DFT results

Calculations on cyclo[CH(SiCl)CHCHCHCH]* + * → cyclo[CH(Si)CHCHCHCH]* + Cl* on CoSi2(110) (Co/Si-terminated) with harmonic transition-state theory on RPBE//rev-vdW-DF2 yield a log10 kf(200 °C) in s⁻¹ of 11.3, a log10 kf(300 °C) in s⁻¹ of 11.9, a log10 kf(400 °C) in s⁻¹ of 12.3 and a log10 of the reverse rate constant in s⁻¹ at 300 °C, per site at unit coverages of 7.7.

With ωB97M-V//ωB97X-D3(BJ), we obtain for the gas-phase dipolar dissociation e⁻ + Co(CO)2(NO)(PH3) → Co(CO)(NO)(PH3)⁻ + CO⁺ + e⁻ (remark: not checked against measurements; spin-contaminated) a 0 K thermochemical threshold energy of 14.48 eV.